r2SCAN meta-GGA gives Y2ZnTiO6 (R-3) a lowest Γ-point phonon frequency excluding acoustic modes (imaginary reported as negative) of -64.70 cm^-1, an average ε∞ of 4.841, a long-wavelength refractive index n∞ averaged over polarisation directions of 2.200 and a birefringence (ne − no) of -0.035.
r2SCAN+D3(BJ) gives W3MoS5Se3 (P3m1, #156) ([11-20] axis strained uniaxially by +1.6%) a lowest Γ-point phonon frequency excluding acoustic modes (imaginary reported as negative) of 16.19 cm^-1.
DFT (PBEsol) predicts that LiLu2RuO6 (P21/c) (-2.4% uniaxial strain along [010], other dimensions held) has a lowest Γ-point phonon frequency excluding acoustic modes (imaginary reported as negative) of 57.23 cm^-1.
PET-OMat-S (machine-learned potential) gives Mg2HgZn2Te5 (R3m) a lowest Γ-point phonon frequency excluding acoustic modes (imaginary reported as negative) of 20.02 cm^-1.
HSE06 hybrid DFT gives WNbC2 (R3m, #160) a lowest Γ-point phonon frequency excluding acoustic modes (imaginary reported as negative) of 165.1 cm^-1.
PET-MAD-S 1.6 (machine-learned potential) predicts that Ge2BiSbS5 (Cm, #8) (cell parameters taken from Ge2BiSbSe5) has a lowest Γ-point phonon frequency excluding acoustic modes (imaginary reported as negative) of -136.8 cm^-1.
SevenNet-0 (machine-learned potential) predicts that Zr2N (I41/amd) has a lowest Γ-point phonon frequency excluding acoustic modes (imaginary reported as negative) of 127.8 cm^-1.
r2SCAN meta-GGA gives zinc aluminum selenide (ZnAl2Se4) (P-42m, #111) a lowest Γ-point phonon frequency excluding acoustic modes (imaginary reported as negative) of 87.41 cm^-1, an average ε∞ of 5.690, a long-wavelength refractive index n∞ averaged over polarisation directions of 2.385 and a birefringence (ne − no) of 0.003.
DFT (PBEsol) gives Zr3N2 (R-3m, #166) (uniaxial ε_[1-100] = +2.4%, ε⊥ = 0) a lowest Γ-point phonon frequency excluding acoustic modes (imaginary reported as negative) of 94.23 cm^-1.
r2SCAN meta-GGA gives Sc5C3N (P63mc, #186) (sheared by +4.5% between the [0001] and [1-100] axes) a lowest Γ-point phonon frequency excluding acoustic modes (imaginary reported as negative) of 42.39 cm^-1.
DFT (PBEsol) gives MgAgCl3 (R-3, #148) ((0001) in-plane biaxial strain of +4.5%, no out-of-plane cell relaxation) a lowest Γ-point phonon frequency excluding acoustic modes (imaginary reported as negative) of 31.12 cm^-1, an average ε∞ of 3.394 and a long-wavelength refractive index n∞ averaged over polarisation directions of 1.842.
r2SCAN+D3(BJ) predicts that NbWS3Se (P3m1) has a lowest Γ-point phonon frequency excluding acoustic modes (imaginary reported as negative) of 24.02 cm^-1.
HSE06 hybrid DFT predicts that Cu2InAlS4 (I-42m, #121) has a lowest Γ-point phonon frequency excluding acoustic modes (imaginary reported as negative) of 75.46 cm^-1.
HSE06 hybrid DFT gives GeP2 (Pa-3) (at 4 GPa) a lowest Γ-point phonon frequency excluding acoustic modes (imaginary reported as negative) of 98.36 cm^-1.
DFT (PBEsol) gives LiCdSeI (R3m, #160) a lowest Γ-point phonon frequency excluding acoustic modes (imaginary reported as negative) of 30.73 cm^-1, an average ε∞ of 5.247 and a long-wavelength refractive index n∞ averaged over polarisation directions of 2.291.
optB88-vdW predicts that zinc silicon nitride (ZnSiN2) (R3m, #160) has a lowest Γ-point phonon frequency excluding acoustic modes (imaginary reported as negative) of 161.8 cm^-1.